Simulation summary

Q: What does HSE12s give for Ir3Rh (Pm-3m) (remark: without LO-TO splitting)?
A: The highest phonon wavenumber at q = 0 (without LO–TO splitting) is 224 cm⁻¹.

Q: What does PET-OMat-S (machine-learned potential) give for CuAuSrGe2 (I-4m2) (ε_biax = +0.75% in the (001) plane)?
A: The strain energy per atom is 0.662 meV atom⁻¹ and the direction-averaged in-plane stress σip (positive for tension) is 0.709 GPa.

Q: What does r²SCAN+D3(BJ) give for In4Se3S (R3m) (at 1 gigapascals)?
A: The calculated minimum vertical band gap is 0.908 eV.

Q: What does HSE06 give for Ag2Pd2Ni (P2/m) (remark: doubtful)?
A: The formation enthalpy is -0.10 eV per atom.

Task: estimate the r2SCAN result for ZrHf2N (Immm) (at the lattice parameters of Hf2TiN).
Answer: e-ph coupling constant 0.443 and electron mean free path λ (300 K) 5.183 nm

Q: What does r²SCAN+D3(BJ)-ATM give for GaYO3 (Pcca)?
A: The formation enthalpy is -2.97 eV per atom.

Task: estimate the PBEsol+SOC result for Fe5Ni (P2/m).
Answer: net spin moment 2.21 Bohr magnetons per atom

Task: estimate the mBEEF result for In2Ba (Imma).
Answer: density of states within about 0.2 eV of the Fermi energy 0.204 states/eV per atom